DFT results

At the LDA level, PtAgCuAl (Pmmm, #47) (+1.6% biaxial strain in the (001) plane) shows a density of states N(E) averaged over approximately EF ± 0.2 eV of 0.394 states/eV per atom, an average electron speed at the Fermi level of 6.633 10⁵ m/s, an E_strained − E_unstrained of 4.836 meV/atom and a direction-averaged in-plane stress σip (positive for tension) of 3.283 GPa.

According to r²SCAN+SOC, Ti3GaC (Pm-3m, #221) (+1.5% biaxial strain in the (001) plane) has a calculated bandgap energy of 0.0 eV.

According to PBEsol, In2Al3N5 (C2/m) (+1% biaxial strain in the (001) plane) has a cell volume per atom of 10 Å3/atom.

According to LDA, TiIrCuIn (F-43m, #216) (+1.6% biaxial strain in the (111) plane) has a density of states N(E) averaged over approximately EF ± 0.2 eV of 0.835 states/eV per atom, an average electron speed at the Fermi level of 2.888 10⁵ m/s, an E_strained − E_unstrained of 5.981 meV/atom and a direction-averaged in-plane stress σip (positive for tension) of 4.519 GPa.

At the rVV10 level, SiF4 (C2/c, #15) (+2% biaxial strain in the (001) plane) shows a calculated bandgap energy of 7.5 eV.

At the GW (G₀W₀@HSE06) level, Ga3AlN3P (R3m, #160) (-0.5% biaxial strain in the (0001) plane) shows a calculated direct band gap of 1.276 eV.

According to PBE0, HfTi3O8 (Cm) (-2% biaxial strain in the (100) plane) has a calculated direct band gap of 4.924 eV.

According to PET-OMat-S (machine-learned potential), Ta2MoSi2 (P4/mbm, #127) has a VRH shear modulus G of 113.5 GPa, a VRH Young's modulus of 288.1 GPa, a C11 of 355.0 GPa, a C12 of 139.3 GPa, a C13 of 152.9 GPa and a C33 of 280.6 GPa.

At the r²SCAN-L level, C10H8Cl2CuI2N2 (P-1, #2) (+1.5% uniaxial strain along [100], other dimensions held) shows a magnetic moment per atom of 0.0 Bohr magnetons per atom.

At the MS-B86bl level, ZrPtAl (P-62m) (-1% uniaxial strain along [1-100]) (remark: doubtful: the average over energy may be far from the value at the Fermi level itself, and can even change the other way) shows a density of states N(E) averaged over approximately EF ± 0.2 eV of 0.677 states/eV per atom.

At the r2SCAN level, wolframite-type MnMoO4 (-0.75% biaxial strain in the (001) plane) shows a magnetic moment per atom of 0.8 Bohr magnetons per atom.

At the PBEsol level, K6ZnCdH10 (I-42m) (+2% biaxial strain in the (001) plane) shows a directional harmonic mean hole mass ⟨1/mh*⟩⁻¹ of 1.807 m_0, an E_strained − E_unstrained of 1.010 meV/atom and a direction-averaged in-plane stress σip (positive for tension) of 0.537 GPa.

According to GLLB-SC, MgPb4SSe4 (I4/m, #87) (+1% biaxial strain in the (001) plane) has an electron band mass of 0.24 m_0.

According to HSE06, MgAgAlSe3 (Cm) (Cm order with 71% unlike pairs) has a cell volume per atom of 25 Å3/atom.

At the PET-MAD-S 1.6 (machine-learned potential) level, MgB2GeN4 (I-42m) (remark: without LO-TO splitting) shows a highest phonon wavenumber at q = 0 (without LO–TO splitting) of 952 cm^-1.

At the TM level, Sr2RhZn (Amm2, #38) (remark: doubtful: it includes the strain energy of another functional's geometry) shows an E_form of -0.2 eV atom⁻¹.